First-principles data

1. AlH2(AsH3) + H⁻ channel of DEA to gaseous AlH3(AsH3): ωB97M-V//ωB97X-D3(BJ) (remark: not checked against measurements) thermochemical threshold at 0 K 2.92 eV
2. antipolar Pbca phase of ZrO2 with 3.12% C substitution on the cation sublattice, zero pressure, one Zr31CO64 SQS: r2SCAN+rVV10 (remark: not checked against measurements) smallest pseudocubic lattice constant 5.042 Å, intermediate axis length of the pseudocubic unit cell 5.089 Å, longest edge of the pseudocubic cell 5.257 Å
3. amorphous phase of InGaZnO4 (3 K/ps quench), O atom (bonded to 2 In and 1 Ga; to 2 In, 1 Ga and 1 Zn without the defect; 3.49 Å from the defect) at interstitial H (charge -1; as a hydroxyl; nearest metals Ga at 2.6 Å, Ga at 2.6 Å, Zn at 3.1 Å, Zn at 3.1 Å and Zn at 3.2 Å): r²SCAN (remark: not checked against measurements; a learned potential made the glass; metals trap two of the electrons, and in HSE06 such forms are almost never as stable as charge +1; includes a lasting rearrangement of the glass; without the cell's charged background, about 0.2 eV higher per unit of positive charge; with the core hole its sign may differ) O 1s BE shift (initial state only) vs. mean O BE of the defect-free film 0.23 eV, initial-state O 1s core-level shift (CLS) from the same atom's binding energy in the pristine structure 0.01 eV
4. TiAlN2 (space group I41/amd), interstitial O, most stable site, O takes a site of N and pushes that atom out, O next to 2 Al and 3 Ti and 1 N, host N displaced off the lattice sites, O taken from O2 gas: r2SCAN+rVV10 on rescaled r2SCAN geometries (remark: not checked against measurements) E_sol (no ZPE) 0.47 eV, energy of solution corrected for zero-point vibrations using r2SCAN frequencies 0.50 eV
5. bare bixbyite In2O3(111), ligand transfer O* + COF2 → O-COF* + F*, which hands F to a top In atom (originally bonded to 5 O), 1.78 nm² cell: RPBE//r2SCAN+rVV10 (remark: not checked against measurements) adsorption energy before reaction (negative if bound) -0.22 eV, ΔE from the separated reactants to the product -0.24 eV
6. gas-phase ligand exchange between ZrCl4 and SiH(CH3)3 to form ZrHCl3 and SiCl(CH3)3: transition-state theory with Eckart tunneling on ωB97M-V//ωB97X-D3(BJ) (remark: not checked against measurements) log10(k∞/cm³ molecule⁻¹ s⁻¹) at 100 °C -27.4, log10(k∞/cm³ molecule⁻¹ s⁻¹) at 200 °C -24.7, log10(k∞/cm³ molecule⁻¹ s⁻¹) at 300 °C -22.9, log10(k∞/cm³ molecule⁻¹ s⁻¹) at 400 °C -21.7
7. H-covered Si(001)-2×1 with unrebonded SB steps, reaction Cl(g) + H* → HCl(g) (abstraction by a radical) at a surface Si atom at a step's edge, 4.73 nm² cell: HSE06-D3(BJ)//r2SCAN+rVV10 with a ωB97M-V cluster correction (remark: not checked against measurements; an electron probably moves on adsorption; other bonds change too; the surface has already gained unpaired spins) adsorption energy before reaction (negative if bound) -1.81 eV
8. tetragonal Hf0.5Zr0.5O2 in P42/nmc with non-compensating O vacancies at 1.56% of the O sites, lattice-matched to the polar phase's (001) plane under -2% biaxial strain, own minimum-energy orientation, cation disorder from a single Hf16Zr16O63 SQS: GGA-PBEsol (remark: not checked against measurements) average ion-clamped dielectric constant ε∞ 5.61
9. CH3CHO* → CH3CO* + H* on Ru(10-15): r2SCAN+rVV10//rev-vdW-DF2 (remark: not checked against measurements) reaction energy for separately adsorbed reactants and products -0.32 eV
10. neutral Te atom interacting with a neutral Cs atom in vacuum, lowest state found, head-on (180° c.m. scattering), c.m. energies: scalar-relativistic Hartree-Fock (remark: not checked against measurements) r_min at 1000 eV 0.755 Å, r_min at 3000 eV 0.539 Å
11. gas-phase reaction GeMe2(NMe2)2 → GeMe(NMe2)2 + Me: ωB97M-V//PBE0-D3(BJ) bond dissociation enthalpy (BDE) at 298 K 324.8 kJ mol⁻¹, Gibbs free energy of reaction at 298 K and 1 bar 275 kJ mol⁻¹, Gibbs free energy of reaction at 500 K and 1 bar 239 kJ mol⁻¹, Gibbs free energy of reaction at 700 K and 1 bar 204 kJ mol⁻¹
12. tetragonal ordered Ge0.25Si0.75 (space group P-4m2), Cd substitutional on Si (Cd_Si), ordered alloy, Wyckoff position 2g with 2 Si and 2 Ge neighbors at an average distance of 2.38 Å: DD-RSH-CAM Cd–Si nearest-neighbour bond length for charge 0 2.49 Å, Cd dopant offset from the lattice site at q = 0 0.11 Å, Cd–Si nearest-neighbour bond length for charge -1 2.49 Å, Cd dopant offset from the lattice site at q = -1 0.09 Å, Cd–Si nearest-neighbour bond length for charge -2 2.49 Å, Cd dopant offset from the lattice site at q = -2 0.06 Å
13. (100)-oriented Si substrate (2×1, every dimer atom bonded to one Cl) relative to an amorphous HfO2 substrate (6.7 OH/nm²), initial uptake of MoO2Cl2 after the inhibitor butanethiol (100 Pa; a full layer wherever it stays), P_prec = 10 Pa: transition-state theory on optB88-vdW//r2SCAN+rVV10 (no better than guessing on published processes) (remark: r2SCAN+rVV10 missed its lab check on sticking probabilities; first steps on ideal surfaces, not a film's selectivity; one patch of a glass that a learned potential made; the limits are for a further step that takes 1 s or no time; this approach missed its lab check on selectivity) lower limit of the log10 uptake rate ratio (Cl-terminated Si/HfO2) at 250 °C -13.8, upper bound of log₁₀ of the uptake rate on chlorine-terminated silicon relative to HfO2 at 250 °C -3.8
14. an isolated pair of neutral Mg and Tl atoms, lowest electronic state found, spin-unrestricted: scalar-relativistic ωB97M-V (remark: unlike r2SCAN's) number of unpaired electrons (nα − nβ) at r = 1.8 Å 1
15. the reaction MoH(Cp)* → Mo(Cp)* + H* on Si-terminated Mo3Si(110): harmonic transition-state theory on rev-vdW-DF2 (remark: this method missed its lab check on barriers) log10 kf(200 °C) in s⁻¹ 9.4, log10 kf(300 °C) in s⁻¹ 10.1, log10 kf(400 °C) in s⁻¹ 10.6, log10 of the backward rate constant in site⁻¹ s⁻¹ at 300 °C and unit coverages 10.9
16. clean molybdenum (110) surface, ordered monolayer of the phosphonic acid C10H6F17O3P (R-PO(OH)2 → RPO3H* + ½ H2, R = 1H,1H,2H,2H-perfluorodecyl), areal density 2.86 nm⁻², 1-molecule supercell: rev-vdW-DF2 number of gauche defects in the tails 0 per cell, average number of bonds to the surface 4 per molecule, average O–Mo bond length (molecule–surface) 2.30 Å
17. reaction Ru(acac)3(g) + SiH3CH3(g) → RuSi(s) + 2 CH2CCCCH2(g) + 6 CO(g) + 19/2 H2(g), acac: acetylacetonate: r2SCAN+rVV10//rev-vdW-DF2 (remark: this method missed its lab check, putting depositions too far uphill) ΔE_rxn (electronic) 18.01 eV, Gibbs reaction energy at 200 °C, all gases at 1 bar each 5.08 eV, Gibbs reaction energy at 300 °C, all gases at 1 bar each 2.88 eV, Gibbs reaction energy at 400 °C, all gases at 1 bar each 0.66 eV
18. β-Si3N4(0001) with 6.0 NH2 and 6.0 NH per nm², after adsorbing 2.7 HCl per nm², reaction HCl(g) → HCl(surface, split or whole), 1.50 nm² cell: r2SCAN+rVV10 (remark: not checked against measurements) avg. reaction energy, zero to current coverage -1.21 eV, average reaction energy from 1.3 per nm² to this coverage -1.27 eV
19. bare Rh(111) surface, C atom (bonded to 3 H and N; one of 9 alike) of intact adsorbed Ta(NMe2)5, adsorbate coverage of 1.01 per nm²: r2SCAN ΔSCF on r2SCAN+rVV10 geometries (remark: its lab check passed, but had no case like this; at best metastable, as a reacted form is lower; the hole is probably overscreened in this small cell; a charge-transfer final state, so the main line may lie higher) BE(C 1s) relative to the Fermi edge with single-line experimental calibration 285.68 eV
20. gaseous SiMe3(SH)⁺, doublet, cation of: trimethyl(sulfanyl)silane: ωB97X-D3(BJ) Si partial atomic charge (Hirshfeld) 0.45 e, least positive q_Hirshfeld on one Me ligand 0.02 e, most positive net charge on a single CH3 ligand from Hirshfeld population analysis 0.03 e, net charge on the sulfhydryl group from Hirshfeld population analysis 0.48 e, unpaired spin population on silicon from Hirshfeld analysis 0.03, minimum Hirshfeld spin population on a single methyl ligand 0.00
21. the aqueous equilibrium [Fe(C6H5N3)(H2O)5]²⁺ ⇌ [Fe(C6H4N3)(H2O)5]⁺ + H⁺, ligand, in any protonation state: benzotriazole: r2SCAN-D4/SMD//B3LYP-D4 with no outer waters and a literature proton hydration energy (remark: the same calculation in ωB97M-V/SMD missed its lab check; the method's mean absolute error on like measurements is 4.0 log units) −log Ka at 25 °C 5.2
22. indium zinc oxide (amorphous, 1 In per 3 Zn), O atom (bonded to 1 In and 3 Zn; 3.84 Å from the defect) at an O vacancy (charge +2; the missing O was bonded to 1 In and 3 Zn; nearest metals Zn at 2.1 Å, In at 2.2 Å, Zn at 2.3 Å, Zn at 2.4 Å and In at 3.4 Å): r²SCAN (remark: such values missed their lab check; a learned potential made the glass; includes a lasting rearrangement of the glass) ¹⁷O quadrupolar coupling constant C_Q -2.78 MHz, ηQ 0.67
23. MoO(OH)Cl2(ads) → MoOCl2(ads) + OH(ads) on Mo5Si3(110) with Si termination: RPBE//rev-vdW-DF2 (remark: this method puts whole depositions too far uphill; a bond is so stretched that an adsorbate may be little more than its pieces) reaction energy for separately adsorbed reactants and products 0.03 eV
24. 2H-AlN, C at an interstitial site (C_i), total magnetic moment 2 μB for q = 0 and 1 μB for q = -1, metastable configuration at q = 0: HISS (remark: the spin is unsure; such values missed their lab check) emission FWHM at 0 K for electron capture in charge state 0 0.62 eV, emission FWHM at 0 K for hole capture in charge state -1 0.60 eV